{"compound": "(111)-oriented copper with 6.1 × 10¹⁴ oxygen atoms/cm² added to its bare surface", "system": "recoil ejection of Cu from the surface, one trajectory following a 7.139 eV push of Cu directly away from the surface along its normal, 9 Cu-Cu and 1 Cu-O bonds holding it, 1.13 Å beneath the uppermost atom, 0.66 nm² cell at 0 K", "method": "r²SCAN molecular dynamics", "pull-back force on Cu at 12.89 fs [eV/Å]": 1.74, "pull-back force on Cu at 23.27 fs [eV/Å]": 0.97, "pull-back force on Cu at 36.31 fs [eV/Å]": 1.33, "pull-back force on Cu at 47.91 fs [eV/Å]": 1.68, "pull-back force on Cu at 63.17 fs [eV/Å]": 1.64, "pull-back force on Cu at 80.34 fs [eV/Å]": 1.81}